First-principles data

amorphous As₄₂Se₅₈ / r2SCAN+rVV10 (remark: a learned potential made the glass; this method failed its lab check; its conductivities tend to be low) / Allen-Feldman thermal conductivity (600 K): 0.156 W/(m K)
amorphous Pb₀.₄Te₀.₆O₁.₆ / r2SCAN+rVV10 (remark: a learned potential made the glass; this method failed its lab check; its conductivities tend to be low) / Allen-Feldman thermal conductivity (100 K): 0.247 W/(m K) / Allen-Feldman thermal conductivity (150 K): 0.303 W/(m K) / Allen-Feldman thermal conductivity (200 K): 0.342 W/(m K) / Allen-Feldman thermal conductivity (250 K): 0.370 W/(m K) / Allen-Feldman thermal conductivity (400 K): 0.414 W/(m K) / Allen-Feldman thermal conductivity (500 K): 0.428 W/(m K)
amorphous Si₀.₅₂La₀.₂₉Zr₀.₁₉OxNy (N/(N+O) = 0.35) / r2SCAN+rVV10 (remark: a learned potential made the glass; this method failed its lab check; its conductivities tend to be low) / Allen-Feldman thermal conductivity (100 K): 0.363 W/(m K) / Allen-Feldman thermal conductivity (150 K): 0.501 W/(m K) / Allen-Feldman thermal conductivity (200 K): 0.600 W/(m K) / Allen-Feldman thermal conductivity (250 K): 0.672 W/(m K) / Allen-Feldman thermal conductivity (400 K): 0.795 W/(m K) / Allen-Feldman thermal conductivity (500 K): 0.836 W/(m K)
amorphous Ge₁₃Sb₂₅Se₄₂Si₂₀ / r2SCAN+rVV10 (remark: a learned potential made the glass; this method failed its lab check; its conductivities tend to be low) / Allen-Feldman thermal conductivity (600 K): 0.148 W/(m K)
amorphous Sn₀.₆₆Mg₀.₂₅Si₀.₀₉O₁.₇₅ / r2SCAN+rVV10 (remark: a learned potential made the glass; this method failed its lab check; its conductivities tend to be low) / Allen-Feldman thermal conductivity (100 K): 0.424 W/(m K) / Allen-Feldman thermal conductivity (150 K): 0.576 W/(m K) / Allen-Feldman thermal conductivity (200 K): 0.682 W/(m K) / Allen-Feldman thermal conductivity (250 K): 0.755 W/(m K) / Allen-Feldman thermal conductivity (400 K): 0.870 W/(m K) / Allen-Feldman thermal conductivity (500 K): 0.905 W/(m K)
amorphous (SiO₂)₀.₈₁₅(Na₂O)₀.₁₈₅ / r2SCAN+rVV10 (remark: a learned potential made the glass; this method failed its lab check; its conductivities tend to be low) / Allen-Feldman thermal conductivity (100 K): 0.427 W/(m K) / Allen-Feldman thermal conductivity (150 K): 0.581 W/(m K) / Allen-Feldman thermal conductivity (200 K): 0.686 W/(m K) / Allen-Feldman thermal conductivity (250 K): 0.760 W/(m K) / Allen-Feldman thermal conductivity (400 K): 0.892 W/(m K) / Allen-Feldman thermal conductivity (500 K): 0.941 W/(m K)
amorphous As₃₃S₃₉Se₂₈ / r2SCAN+rVV10 (remark: a learned potential made the glass; this method failed its lab check; its conductivities tend to be low) / Allen-Feldman thermal conductivity (600 K): 0.143 W/(m K)
amorphous Al₀.₆₁Mg₀.₃₁Si₀.₀₈O₁.₃₈₅ / r2SCAN+rVV10 (remark: a learned potential made the glass; this method failed its lab check; its conductivities tend to be low) / Allen-Feldman thermal conductivity (600 K): 1.73 W/(m K)
amorphous Si₀.₁₈C₀.₈₂ (mass density 2.931 g cm⁻³) / r2SCAN+rVV10 (remark: a learned potential made the glass; this method failed its lab check; its conductivities tend to be low) / Allen-Feldman thermal conductivity (600 K): 1.98 W/(m K)
amorphous Ge42Se58 / r2SCAN+rVV10 (remark: a learned potential made the glass; this method failed its lab check; its conductivities tend to be low) / Allen-Feldman thermal conductivity (100 K): 0.155 W/(m K) / Allen-Feldman thermal conductivity (150 K): 0.167 W/(m K) / Allen-Feldman thermal conductivity (200 K): 0.171 W/(m K) / Allen-Feldman thermal conductivity (250 K): 0.174 W/(m K) / Allen-Feldman thermal conductivity (400 K): 0.177 W/(m K) / Allen-Feldman thermal conductivity (500 K): 0.178 W/(m K)
amorphous Sn₀.₇₄Zn₀.₂₆O₁.₇₄ / r2SCAN+rVV10 (remark: a learned potential made the glass; this method failed its lab check; its conductivities tend to be low) / Allen-Feldman thermal conductivity (600 K): 0.942 W/(m K)
amorphous Ta₀.₄₆Ti₀.₃₁Pb₀.₂₃O₂ / r2SCAN+rVV10 (remark: a learned potential made the glass; this method failed its lab check; its conductivities tend to be low) / Allen-Feldman thermal conductivity (600 K): 0.736 W/(m K)
amorphous Zr₀.₆₅Ti₀.₂₂Ta₀.₁₃O₂.₀₆₅ / r2SCAN+rVV10 (remark: a learned potential made the glass; this method failed its lab check; its conductivities tend to be low) / Allen-Feldman thermal conductivity (600 K): 1.21 W/(m K)
amorphous Bi₀.₅₈Nb₀.₃₅Ti₀.₀₇O₁.₈₈₅ / r2SCAN+rVV10 (remark: a learned potential made the glass; this method failed its lab check; its conductivities tend to be low) / Allen-Feldman thermal conductivity (100 K): 0.308 W/(m K) / Allen-Feldman thermal conductivity (150 K): 0.417 W/(m K) / Allen-Feldman thermal conductivity (200 K): 0.499 W/(m K) / Allen-Feldman thermal conductivity (250 K): 0.557 W/(m K) / Allen-Feldman thermal conductivity (400 K): 0.651 W/(m K) / Allen-Feldman thermal conductivity (500 K): 0.681 W/(m K)
amorphous Al₀.₅₈Hf₀.₄₂O₁.₇₁ / r2SCAN+rVV10 (remark: a learned potential made the glass; this method failed its lab check; its conductivities tend to be low) / Allen-Feldman thermal conductivity (600 K): 1.18 W/(m K)
amorphous Si67H23N10 at 2.330 g/cm³ / r2SCAN+rVV10 (remark: a learned potential made the glass; this method failed its lab check; its conductivities tend to be low) / Allen-Feldman thermal conductivity (100 K): 0.373 W/(m K) / Allen-Feldman thermal conductivity (150 K): 0.490 W/(m K) / Allen-Feldman thermal conductivity (200 K): 0.562 W/(m K) / Allen-Feldman thermal conductivity (250 K): 0.607 W/(m K) / Allen-Feldman thermal conductivity (400 K): 0.670 W/(m K) / Allen-Feldman thermal conductivity (500 K): 0.688 W/(m K)
amorphous Si₀.₆₇C₀.₃₃ (mass density 2.376 g cm⁻³) / r2SCAN+rVV10 (remark: a learned potential made the glass; this method failed its lab check; its conductivities tend to be low) / Allen-Feldman thermal conductivity (600 K): 0.938 W/(m K)
amorphous B42Si30N19O9 at 2.638 g/cm³ / r2SCAN+rVV10 (remark: a learned potential made the glass; this method failed its lab check; its conductivities tend to be low) / Allen-Feldman thermal conductivity (100 K): 0.443 W/(m K) / Allen-Feldman thermal conductivity (150 K): 0.669 W/(m K) / Allen-Feldman thermal conductivity (200 K): 0.829 W/(m K) / Allen-Feldman thermal conductivity (250 K): 0.941 W/(m K) / Allen-Feldman thermal conductivity (400 K): 1.12 W/(m K) / Allen-Feldman thermal conductivity (500 K): 1.17 W/(m K)
amorphous Al₀.₄₉P₀.₃B₀.₂₁O₁.₈ / r2SCAN+rVV10 (remark: a learned potential made the glass; this method failed its lab check; its conductivities tend to be low) / Allen-Feldman thermal conductivity (600 K): 1.00 W/(m K)
amorphous Hf₀.₅₄Mg₀.₃₈Sr₀.₀₈OxNy (N/(N+O) = 0.06) / r2SCAN+rVV10 (remark: a learned potential made the glass; this method failed its lab check; its conductivities tend to be low) / Allen-Feldman thermal conductivity (100 K): 0.391 W/(m K) / Allen-Feldman thermal conductivity (150 K): 0.551 W/(m K) / Allen-Feldman thermal conductivity (200 K): 0.671 W/(m K) / Allen-Feldman thermal conductivity (250 K): 0.756 W/(m K) / Allen-Feldman thermal conductivity (400 K): 0.891 W/(m K) / Allen-Feldman thermal conductivity (500 K): 0.931 W/(m K)
amorphous Ti₀.₉₂Hf₀.₀₈O₂ / r2SCAN+rVV10 (remark: a learned potential made the glass; this method failed its lab check; its conductivities tend to be low) / Allen-Feldman thermal conductivity (600 K): 1.39 W/(m K)
amorphous Zn54In22Sn19Ga5 oxide / r2SCAN+rVV10 (remark: a learned potential made the glass; this method failed its lab check; its conductivities tend to be low) / Allen-Feldman thermal conductivity (600 K): 0.890 W/(m K)
amorphous S₇₆Si₂₄ / r2SCAN+rVV10 (remark: a learned potential made the glass; this method failed its lab check; its conductivities tend to be low) / Allen-Feldman thermal conductivity (600 K): 0.214 W/(m K)
amorphous Si₀.₆₈Ca₀.₃₂O₁.₆₈ / r2SCAN+rVV10 (remark: a learned potential made the glass; this method failed its lab check; its conductivities tend to be low) / Allen-Feldman thermal conductivity (600 K): 0.973 W/(m K)